DFT results

MACE-MPA-0 (machine-learned potential) predicts that Be$_{3}$Mn$_{3}$Se$_{4}$Te$_{2}$ [P3m1] (remark: not the ground state) has an E$_{form}$ of -0.38 eV/atom.